DFT results

At the r²SCAN+rVV10 level, AgI4O12Y (space group No. 9) shows a mean Bader effective charge QB of Ag of 0.76 e, a mean Bader effective charge QB of Y of 2.36 e, a mean Bader effective charge QB of I of 2.71 e and a mean Bader effective charge QB of O of -1.16 e. According to r2SCAN, Sc3Ni6P5 (space group Pmmn) has a mean Bader effective charge QB of Sc of 1.63 e, a mean Bader effective charge QB of Ni of -0.08 e and a mean Bader effective charge QB of P of -0.88 e. At the r2SCAN level, CaMgNi2In4 (space group Amm2) shows a mean Bader effective charge QB of Ca of 1.34 e, a mean Bader effective charge QB of Mg of 1.52 e, a mean Bader effective charge QB of Ni of -0.91 e and a mean Bader effective charge QB of In of -0.26 e. At the r2SCAN level, Ag4MgO6 (space group No. 166) shows a mean Bader effective charge QB of Ag of 1.05 e, a mean Bader effective charge QB of Mg of 1.75 e and a mean Bader effective charge QB of O of -0.99 e. At the r2SCAN level, FePS (space group No. 10) shows a mean Bader effective charge QB of Fe of 0.63 e, a mean Bader effective charge QB of P of -0.20 e and a mean Bader effective charge QB of S of -0.43 e. According to r2SCAN, As2BaCuNi (space group No. 119) has a mean Bader effective charge QB of Ba of 1.32 e, a mean Bader effective charge QB of Ni of 0.06 e, a mean Bader effective charge QB of Cu of 0.16 e and a mean Bader effective charge QB of As of -0.77 e. At the r²SCAN+rVV10 level, Cl8KRb4Tl3 (space group No. 166) shows a mean Bader effective charge QB of Rb of 0.85 e, a mean Bader effective charge QB of K of 0.86 e, a mean Bader effective charge QB of Tl of 0.72 e and a mean Bader effective charge QB of Cl of -0.80 e. At the r2SCAN level, Mn3Si4 (space group No. 139) shows a mean Bader effective charge QB of Mn of -0.19 e and a mean Bader effective charge QB of Si of 0.14 e.